First-principles data

1. IrMoZrHf [F-43m]: PBEsol (remark: without LO-TO splitting) maximum zone-center phonon frequency (no LO-TO splitting) 201 cm⁻¹
2. Ir8BaP4 [I4/m]: PET-OMat-S (machine-learned potential) (remark: without LO-TO splitting) maximum zone-center phonon frequency (no LO-TO splitting) 480 cm⁻¹
3. ScCaSb [I4/mmm]: SevenNet-0 (machine-learned potential) (remark: without LO-TO splitting) maximum zone-center phonon frequency (no LO-TO splitting) 172 cm⁻¹
4. MoRh2Zn [P4/mmm]: PET-OMAD-S (machine-learned potential) (remark: without LO-TO splitting) maximum zone-center phonon frequency (no LO-TO splitting) 237 cm⁻¹